Crystal  Space group  System  Functional  Result  experimental value
Ga2AsSb  P3m1  +2.4% uniaxial strain along [11-20]  HISS  theoretical lowest direct bandgap 0.371 eV; energy difference ΔE with respect to the unstrained lattice 5.460 meV atom⁻¹; applied uniaxial stress (σ > 0 for tension) 2.775 GPa  unstrained GaAs0.5Sb0.5 (alloy, F-43m): band gap = 0.81 eV
ordered CdSe₀.₂₅Te₀.₇₅  Amm2  -  M06-HF  theoretical lowest direct bandgap 6.169 eV  -
ordered AgBSe₀.₅Te₁.₅  C2  -  HISS  theoretical lowest direct bandgap 2.075 eV; harmonic mean of the directional hole effective masses 0.253 m₀  -
As₃PSe₆  Pm  -  r2SCAN  theoretical lowest direct bandgap 0.337 eV  -